Computed values

Crystal, Case, Theory, Remark, Result
CH3CH(CH3)OH(ads) → CH3C(CH3)OH(ads) + H(ads) on Mo(110) at an O precoverage of 10.7 nm⁻², lateral cell area: 1.12 nm², rev-vdW-DF2, this method missed its lab check on clean surfaces' barriers; the layer has a lower arrangement that the search missed, "activation barrier relative to the adsorbed reactant 1.38 eV; ΔEa,app (covered − clean), with gas-phase reference states 0.19 eV"
amorphous In-Ga-Zn oxide (In:Ga:Zn = 2:3:1), "Zn atom (bonded to 5 O at 2.03 to 2.12 Å), defect-free, quenched sample 3", r²SCAN, such values missed their lab check; a learned potential made the glass, C_Q(⁶⁷Zn) 18.7 MHz; quadrupolar asymmetry 0.39
a-Al2O3/a-In3GaZn2O8 stack, "O atom (bonded to 1 H at 1.00 Å, 1 Zn at 1.97 Å, 1 Ga at 2.02 Å and 1 In at 2.35 Å; bonded to the added H; 1.6 Å into the amorphous In3GaZn2O8 from the interface) at an O vacancy with added H (charge +3; 0.9 Å into the amorphous In3GaZn2O8 from the interface) in a stack", HSE06 ΔSCF, atoms' shifts narrowly missed their lab check; one small model of the interface; includes a wider rearrangement of the stack; atoms move off their sites; the passivant doesn't stay bonded at the defect, O 1s XPS peak shift toward higher binding energy from the average position inside the amorphous In3GaZn2O8 before the defect is introduced 2.13 eV
second transition state in the aqueous cleavage of the Si-O bond of Si(C6H5)(OH)2-OSiH3 (a cluster model of a low-k film or a silane's monolayer) by H3PO4, "3 further explicit waters, etchant at 1 mol/L, associative path; at this point: H transfer", ωB97M-V/SMD//B3LYP-D4, -, Wiberg bond order between the central Si and the leaving O 0.45; IAO atomic charge at the Si centre 1.77 e; leaving O atom charge (IAO) -0.93 e